DFT results

At the PBEsol Born charges level, the cell's unreacted Ge-H bonds (1, held in place) around the step SiH3* → SiH* + H2(g) (at two bonded surface atoms (Ge-SiH3 and Ge-H)) on otherwise H-covered Si(110) (1.3 nm² cell) (remark: not checked against measurements; rough, from few k-points) shows a summed infrared intensity of their stretches (before the step, field normal to the surface) of 10 km/mol.